DFT results

Task: estimate the GGA-PBEsol result for the (001) surface of PdNi2P (Cmcm) (13.0 Å film).
Answer: near-Fermi-level density of states (DOS, window half-width ≈ 0.2 eV) 0.567 states/eV per atom

Q: What does GGA-PBEsol give for the (11-20) CuGeU surface (#187) (4.1 Å slab)?
A: The WF is 4.28 eV.

Task: estimate the GGA-PBEsol result for BiCaCu (#186).
Answer: cell volume per atom 22.9 Å3/atom

Q: What does rVV10 give for a sheet of S4Se2TiZr2 (#8) (2-layer slab)?
A: The electron affinity χ is 5.53 eV.

Q: What does r²SCAN give for the (100) Ni5Rh4 surface (#139) (15.5 Å slab)?
A: The WF is 4.30 eV.

Task: estimate the r2SCAN+D3(BJ) result for AlRu4Ti5 (#123).
Answer: near-Fermi-level density of states (DOS, window half-width ≈ 0.4 eV) 0.542 states/eV per atom

Task: estimate the r²SCAN result for the (101) AlAsZr4 surface (#124) (6.3 Å slab).
Answer: calculated bandgap 0.00 eV

Q: What does MS-B86bl give for the (11-20) Ir2O6Y surface (#162) (5.2 Å slab) (remark: not the ground state; doubtful: the gap is so narrow that the bands may be crossed or inverted)?
A: The calculated bandgap is 0.08 eV.